Formula & Symmetry & Functional & Nearest-neighbour bond length d(Cd–Br) [Å] & Nearest-neighbour bond length d(Na–Br) [Å] & Nearest-neighbour bond length d(In–Br) [Å] \\
\hline
Na$_3$CdIn$_3$Br$_8$ & R-3m & r2SCAN+rVV10 & 2.80 & 2.94 & 3.28 \\